Calculated properties

formula	space group	case	functional	remark	result	experiment
Zn3InSnSe2	R-3m	on the lattice of Ni3InSnSe2	r2SCAN	-	electronic DOS in a window of about ±0.2 eV centered on the Fermi energy 0.136 states/eV per atom	-
Y2LuAlO	P4/mmm	at 10 GPa	optB86b-vdW	-	theoretical E_g 0.00 eV	-
CuAgGeSeTe2	P21	-	r2SCAN	-	ρ 5.901 g cm⁻³; mean nearest-neighbour distance 2.511 Å; lattice parameter along the a axis 7.304 Å; b-axis length 6.938 Å; c-axis length 7.380 Å; β (conventional cell) 119.5 deg	-
ZnAl4Sb4S	R3m	+3.38% shear strain between [0001] and [1-100]	PET-OMat-S (machine-learned potential)	-	strain energy per atom 2.200 meV atom⁻¹; shearing stress (τ) 0.748 GPa	-
CaCl2-type platinum dioxide	-	-4.5% axial strain in the [001] direction	SG4	-	strain energy per atom 23.95 meV atom⁻¹; uniaxial stress (tension positive) -15.19 GPa	-
HfZr3SSe7	P3m1	-	r2SCAN+rVV10	-	theoretical direct band gap 1.229 eV	-
CaYAuAg	F-43m	-	LDA	-	electronic DOS in a window of about ±0.2 eV centered on the Fermi energy 0.652 states/eV per atom; average band velocity magnitude at E_F 5.849 10⁵ m/s	-
BaSrCa2Ge2	Pmn21	-	PBEsol	-	lowest zone-center optical phonon frequency (negative if imaginary) 55.79 1/cm	-
Ba2CdWO6	I4/m	-	RS-DDH	-	theoretical E_g 4.99 eV	-
V5Mo2	I4/mmm	-	r2SCAN	-	cell volume per atom 13.9 Å³/atom	-
CaMg2Sb2	P-3m1	at 2 gigapascals	GW (G₀W₀@PBE)	-	theoretical E_g 1.37 eV	-
TaW3Ru2	Cmm2	-	SOGGA	-	formation energy per atom 0.12 eV/atom	-
In2GaAlAs4	P3m1	fixed In2GaAlP4 cell	PET-OMAD-S (machine-learned potential)	without LO-TO splitting	ω_max(Γ) 392 1/cm	-
TiTaPd2Si2	Amm2	-	PBEsol	-	Debye temperature derived from elastic moduli 276.2 K	-
MgHgZnS3	P3m1	-	PET-OMAD-S+D3(BJ) (machine-learned potential)	without LO-TO splitting	ω_max(Γ) 378 1/cm	-
MgHgS2	P3m1	+2.25% uniaxial strain along [1-100], other dimensions held	PBEsol	-	strain energy per atom 3.099 meV atom⁻¹; uniaxial stress (tension positive) 1.833 GPa	-
ilmenite-type lithium tantalate	R-3	-	HSE06	doubtful: it includes the strain energy of another functional's geometry	formation energy per atom -2.78 eV/atom	LiTaO3 (hexagonal, R3c): formation enthalpy = -1419.2 kJ/mol (298 K)
WTiMo2S8	P-6m2	-	HSE06+D3(BJ)	-	electronic DOS in a window of about ±0.4 eV centered on the Fermi energy 0.089 states/eV per atom	-
Ca2MgTe2S	Immm	-	PBEsol	doubtful	electron band mass 0.41 m_e	-
CsYHgBr6	P312	at 2 gigapascals	r2SCAN	-	one-third of the trace of the high-frequency dielectric tensor 3.442; directionally averaged long-wavelength refractive index 1.855; refractive index difference n_e − n_o -0.100	-
H2InBr5	P1	-	HSE06+D3(BJ)	-	lowest zone-center optical phonon frequency (negative if imaginary) 34.68 1/cm	-
Ba2SCl2	P-3m1	-	optB88-vdW	-	bulk modulus 35 GPa	-
SrAlPt2Sn	I-4m2	-	r2SCAN	-	ρλ along the c-axis 25.38 10⁻¹⁶ Ω m²	-
Ta3Ge2Si4	C222	-	SevenNet-l3i5 (machine-learned potential)	-	bulk modulus 158 GPa	-